Simulation summary

r²SCAN+rVV10 gives NbReO6 (P21) a density of 5.80 g/cm³, an energy above competing phases of 79 meV/atom and a cohesive energy of 6.12 eV/atom. r²SCAN predicts that monoclinic Be2B2PN5 (No. 5) has an electronic permittivity by r2SCAN of 4.51.